DFT results

Co2Si [Fm-3m] was studied in RPA@PBEsol (remark: doubtful: it includes the strain energy of another functional's geometry), where its E_form equals -0.01 eV/atom. Measurements on Co2Si (Pnma) find a formation enthalpy of -27.6 kcal/mol (298 K, listed as formation energy).
Within GGA-PBEsol, Au2Sn3 [P63/mmc] is found to have a volume of 23.8 A^3/atom.
Within r2SCAN+rVV10, Ge4Se3Te [Pm] (+0.8% uniaxial strain along [010]) is found to have a conduction-band effective mass of 0.27 m₀.
Within GGA-PBEsol, V6TeSe [P3] (at 6 GPa) is found to have a mean density of states in a window of roughly ±0.4 eV centred on E_F of 0.602 states/eV per atom.
AuCd-type MoPt was studied in r²SCAN, where its mean density of states in a window of roughly ±0.2 eV centred on E_F equals 0.660 states/eV per atom and its average electron speed at the Fermi level equals 4.002 10⁵ m/s.
Within r²SCAN, CoIr2Ni3GeSi5 [Pmm2] is found to have a mean density of states in a window of roughly ±0.4 eV centred on E_F of 0.286 states/eV per atom, an electron spin polarization in an energy window around E_F of -11.89 % and a maximum atom-resolved spin moment of 0.673 μB.
tetragonal Co2 Fe1 Pd1 [P4/mmm] (on the lattice of FeCo2Ni) was studied in WC, where its mean density of states in a window of roughly ±0.2 eV centred on E_F equals 1.006 states/eV per atom, its average electron speed at the Fermi level equals 3.080 10⁵ m/s, its electron spin polarization in an energy window around E_F equals -26.93 % and its maximum atom-resolved spin moment equals 2.518 μB.
monoclinic Ge1 I4 Mn1 [C2/m] was studied in rVV10 (remark: doubtful), where its conduction-band effective mass equals 1.46 m₀.
Within WC, rhombohedral Cu1 La1 Pd1 Zn1 [R3m] (-1.5% biaxial strain in the (0001) plane) is found to have a calculated bandgap energy of 0.00 eV.
orthorhombic Al1 In3 Sr4 [Pmm2] (+2.4% shear strain between [100] and [001]) was studied in GGA-PBEsol, where its mean density of states in a window of roughly ±0.2 eV centred on E_F equals 0.564 states/eV per atom, its E(ε) − E(0) equals 0.660 meV atom⁻¹ and its shearing stress equals 0.251 GPa.
Within HISS, tetragonal Cu1 Ni1 O2 [I4122] is found to have a volume of 10.1 A^3/atom.
hexagonal Ba2 I6 Sr1 [P-62m] (+1.6% uniaxial strain along [11-20]) was studied in vdW-DF-cx, where its calculated lowest direct bandgap equals 2.901 eV.
Within vdW-DF-cx, Co4Ni [Immm] (-1% biaxial strain in the (100) plane) is found to have a mean density of states in a window of roughly ±0.2 eV centred on E_F of 1.087 states/eV per atom, an electron spin polarization in an energy window around E_F of -70.29 % and a maximum atom-resolved spin moment of 1.573 μB.
rhombohedral Cd1 O6 Sn1 Zn3 [R3m] (+2.25% shear strain between [1-100] and [0001]) was studied in r²SCAN, where its E(ε) − E(0) equals 0.617 meV atom⁻¹ and its shearing stress equals 0.724 GPa.
tetragonal Cu3 Ni4 Zn1 [I4/mmm] (-2.4% biaxial strain in the (100) plane) was studied in GGA-PBEsol, where its E(ε) − E(0) equals 16.48 meV atom⁻¹ and its average in-plane stress (tensile positive) equals -10.46 GPa.
monoclinic F8 Sn3 [P21/c] was studied in rVV10, where its Voigt–Reuss–Hill shear modulus equals 14.37 GPa, its E_VRH equals 37.14 GPa and its Poisson's ratio ν_H in the Hill approximation equals 0.292.